{"formula": "gas-phase ion-pair formation e⁻ + ZnMe(hfac) → Zn(hfac)⁻ + CH3⁺ + e⁻", "case": "hfac: hexafluoroacetylacetonato", "xc": "r²SCAN-D4//ωB97X-D3(BJ)", "remark": "not checked against measurements", "thermodynamic energy threshold E_thr at 0 K [eV]": 10.85}
{"formula": "unimolecular decomposition ReO3(NH2)⁻ → O + ReO2(NH2)⁻ in vacuum", "xc": "ωB97M-V//ωB97X-D3(BJ)", "remark": "not checked against measurements", "energy of dissociation at 0 K [eV]": 5.50}
{"formula": "O vacancy near the interfaces of Hf0.5Zr0.5O2 over SiO2 on Si(001)", "case": "2.8 Å into the amorphous Hf0.5Zr0.5O2 from interface 3, the second interface of SiO2 with Hf0.5Zr0.5O2, at a site bonded to 1 Hf + 3 Zr", "xc": "HSE06", "remark": "one site in one model; the defect moves or rebonds away from this site; a lower structure may be missing; this method missed its lab check", "E_t − E_v (+2/0), Si [eV]": 0.70, "depth of the (+2/0) transition level below the Si conduction band edge [eV]": 0.42, "+2/0 trap level above the valence band edge of amorphous Hf0.5Zr0.5O2 [eV]": 3.95, "CTL (+2/0) depth below the a-Hf0.5Zr0.5O2 CBM [eV]": 1.36, "+2/0 trap level above the valence band edge of amorphous SiO2 [eV]": 4.56, "CTL (+2/0) depth below the a-SiO2 CBM [eV]": 2.91}
{"formula": "monoclinic Ga2O3 (β phase, C2/m) with a substitutional Sn density of 9.5×10²⁰/cm³ (2.5% of the Ga lattice sites)", "case": "periodic array of neutral dopants, site beside 6 O, at the undoped r2SCAN lattice, no spin-orbit coupling", "xc": "TASK on r²SCAN geometries", "remark": "not checked against measurements", "electron–dopant scattering potential (rms matrix element × cell volume) for states 0.67 Å⁻¹ apart and 1.19 eV from the band edge [eV Å³]": 110}
{"formula": "dissociative attachment of a free electron to GeH2(CO) (gas phase, products GeH(CO)⁻ and H)", "xc": "PBE0-D3(BJ)//ωB97X-D3(BJ)", "remark": "not checked against measurements", "thermodynamic energy threshold E_thr at 0 K [eV]": 1.28}
{"formula": "gas-phase dissociation ZrCl3(OtBu) → ZrCl2(OtBu) + Cl", "xc": "B2GP-PLYP-D3(BJ)//ωB97X-D3(BJ)", "remark": "not checked against measurements", "bond dissociation energy at 0 K [eV]": 5.07}
{"formula": "cubic Rh (rhodium metal)", "sg": "Fm-3m", "case": "cleavage fracture on a (111) plane decorated with Ge_Rh substitutional defects, 4.0 Ge per nm² or 1 per 4 primitive cells of the plane, neutral cell, cut between atomic planes 2.19 Å apart", "xc": "RPBE on rescaled r²SCAN geometries", "remark": "not checked against measurements", "relaxed W_sep (total for the two surfaces) [J/m2]": 3.19}
{"formula": "bare W(110)", "case": "ordered monolayer of the thiol C7H8S (R-SH → RS* + ½ H2, R = benzyl)", "xc": "BEEF-vdW on rev-vdW-DF2 geometries", "remark": "not checked against measurements; a small difference, which magnifies errors", "grafting energy per additional molecule between grafting densities of 3.54 and 4.04 nm⁻² (negative = favourable) [eV]": -2.4, "grafting energy per additional molecule between grafting densities of 4.04 and 4.72 nm⁻² (negative = favourable) [eV]": -1.7}
{"formula": "Si dangling-bond center (•Si≡N3) with its Si replaced by P near the interface between SiO2 and the underlying Si3N4", "case": "6.8 Å into the amorphous Si3N4 from interface 1", "xc": "HSE06", "remark": "one site in one model; this method missed its lab check", "P-31 Fermi contact hyperfine constant A_iso of the most spin-polarized atom, charge state +1 [MHz]": 1982.8}
{"formula": "the reaction SiBr2Cl* → SiBr2* + Cl* on Si-terminated tetragonal MoSi2(112)", "xc": "harmonic transition-state theory on optB88-vdW//rev-vdW-DF2", "remark": "the same calculation in rev-vdW-DF2 missed its lab check on barriers; the saddle has no imaginary mode on a rigid slab", "lg(k_fwd/s⁻¹) at 200 °C": 9.2, "lg(k_fwd/s⁻¹) at 300 °C": 9.7, "lg(k_fwd/s⁻¹) at 400 °C": 10.2, "log₁₀(k_−1/s⁻¹), reverse step, per site with θ = 1 for each reacting adsorbate, T = 300 °C": 6.8}
{"formula": "4H-silicon carbide", "case": "nitrogen–oxygen defect pair (N_i–O_i), 4H polytype, charge +2, spin 1/2, about Cs symmetry, nucleus: Si with 4 C at 1.85 to 1.90 Å, 2.77 Å from the atom with the most spin, mean of 2 alike", "xc": "r²SCAN on HSE06 geometries", "remark": "the isotropic part lacks core polarization", "isotropic hyperfine interaction with the ²⁹Si nucleus [MHz]": -57.3, "anisotropic ²⁹Si hyperfine constant b (A∥ = a + 2b) [MHz]": -7.78}
{"formula": "hexagonal MoP (molybdenum phosphide)", "sg": "P-6m2", "case": "free-standing (10-10) slab, 1.12 nm thick,, 8 atomic layers, unlike faces with the top one P-terminated, with 9.7 N atoms/nm² adsorbed in an ordered layer on the top face", "xc": "PBEsol on rescaled r²SCAN geometries", "remark": "not checked against measurements", "E_ads per N atom (vs. ½ N2, negative = exothermic, ZPE excluded) [eV]": 0.78}
{"formula": "SiCO glass without hydrogen (carbon content 9 at.%, represented by Si42C10O64)", "case": "one HCl molecule, at one cell's bottleneck, in a ring of 8 Si, 2 C and 6 O atoms, centred 1.79 Å from the nearest atom of the undisturbed glass, closest contact H to O 1.58 Å", "xc": "rev-vdW-DF2 on r²SCAN+rVV10 geometries", "remark": "not checked against measurements; the glass is a bond-switching model; for the intact gas, which may also react with the glass", "permeation barrier (highest point on the lowest-barrier path through the glass, relative to the free gas) [eV]": 4.07, "energy barrier for diffusion along the easiest path through the glass (highest point minus lowest-energy site) [eV]": 4.55}
{"formula": "O2 adsorbed on fluorinated bixbyite Y2O3(111), with 3.1 bridging F per nm²", "case": "coverage 0.52 per nm², intact", "xc": "r²SCAN+rVV10", "remark": "not checked against measurements", "adsorption energy, defined as E(adsorbate/surface) − E(surface) − E(free adsorbate) [eV]": -0.27}
{"formula": "Pca2₁ HfO2 with 3.12% Be on cation sites, compensated by vacancies on 1.56% of O sites", "case": "(001) film at +2% biaxial strain, one quasi-random Hf31BeO63 cell, single domain, axis 1 the long one and 3 along the polarization as counted from fluorite", "xc": "r²SCAN+rVV10", "remark": "not checked against measurements", "second-order elastic constant C44 [GPa]": 87, "second-order elastic constant C55 [GPa]": 66, "second-order elastic constant C66 [GPa]": 106}
{"formula": "gas-phase reaction HfCp(NMe2)3 + HF → HfCpF(NMe2)2 + HNMe2", "xc": "transition-state theory on PBE0-D3(BJ)", "remark": "not checked against measurements; the reactants first form a complex; the barrier from the reactants' complex may be much higher; at the collision or kT/h limit", "log10(k_obs/s⁻¹) under pseudo-first-order conditions, 100 Pa co-reactant, 200 °C": 6.9}
{"formula": "amorphous Al2O3 film surface with an areal OH density of 7.2/nm²", "case": "reaction O-H* + Si2H6 → O-SiH3* + SiH4, 1.11 nm² cell", "xc": "optB88-vdW//r²SCAN+rVV10", "remark": "r2SCAN+rVV10 missed its lab check on barriers; one patch of a glass that a learned potential made; other bonds change too; the slab has a lower form", "energy of the transition state with respect to the separated reactants [eV]": 0.32}
{"formula": "bare Si(100), with buckled dimers (p(2×2))", "case": "surface Si atom (bonded to 3 Si, and to S of the adsorbate; 0.4 Å below the adsorbate-free surface's top heavy atom) beside reacted SF6 (split into F3S (on Si) and 3 × F (on Si)), coverage 0.85 per nm²", "xc": "HSE06 ΔSCF on r²SCAN+rVV10 geometries", "remark": "its lab check passed, but had no case like this; other products may be lower", "Si 2p3/2 XPS binding energy referred to the vacuum level of the surface before adsorption and calibrated to a single measured peak [eV]": 105.05, "Si 2p3/2 binding energy shift relative to the substrate peak [eV]": 0.76}
{"formula": "underdense amorphous InGaZnO4 of density 5.53 g/cm³", "case": "In atom (bonded to 4 O; 2.90 Å from the defect) at an O vacancy holding one H (charge +1; as H on metal; the missing O was bonded to 3 In and 1 Zn; nearest metals In at 1.8 Å, In at 2.5 Å, In at 2.8 Å, In at 2.9 Å and Zn at 3.0 Å)", "xc": "LAK on r²SCAN geometries", "remark": "such values missed their lab check, which had only other elements; a learned potential made the glass", "¹¹⁵In quadrupolar coupling constant C_Q [MHz]": 186}
{"formula": "organosilicate glass (SiCOH) with one methyl group to three Si (modelled as Si30C10O55H30)", "case": "reaction Si-CH3 + HF → Si-F + CH4 of one molecule with one Si-CH3 bond, at one 1.83 Å bond picked for a low transition state, with the attacked Si bonded to 3 O and 1 C, and the leaving C to 3 H and 1 Si at angles of 109°, 111° and 113° to the bond", "xc": "PBE0-D3(BJ) on r²SCAN+rVV10 geometries", "remark": "barely checked against measurements; the glass is a bond-switching model; probably about 0.2 eV too low, to judge by coupled cluster on molecules", "relative TS energy ΔE_TS (w.r.t. the gas-phase reactant and guest-free glass) [eV]": 1.47, "activation energy relative to the molecule's lowest-energy state next to the bond [eV]": 1.69}
{"formula": "gas-phase reaction AlMeCl2 + HF → AlMeFCl + HCl", "xc": "PBE0-D3(BJ)", "ΔrH(298 K) [kJ mol⁻¹]": -18.1, "ΔS of reaction at T = 298 K and p = 1 bar [J/(mol K)]": 11}
{"formula": "gaseous Y(OH)3⁻", "case": "doublet, anion of: trihydroxoyttrium", "xc": "ωB97X-D3(BJ)", "remark": "a structure keeps a stray imaginary mode", "center–ligand internuclear distance R(Y–O) [Å]": 2.067, "θ_O-Y-O [°]": 112}
{"formula": "hexagonal Sc (scandium)", "sg": "P6_3/mmc", "case": "glide on (0001) with slip vector 1/3[2-1-10]", "xc": "RPBE on r²SCAN geometries", "remark": "not checked against measurements", "unstable stacking fault energy γ_usf with relaxation only normal to the slip plane [mJ/m²]": 404}
{"formula": "adsorbed C2H2 on β-Si3N4(0001) with surface densities of 6.0 nm⁻² NH2 and 6.0 nm⁻² NH", "case": "coverage 0.67 per nm², intact", "xc": "r²SCAN+rVV10", "ΔE_vac on adsorption [eV]": 0.05}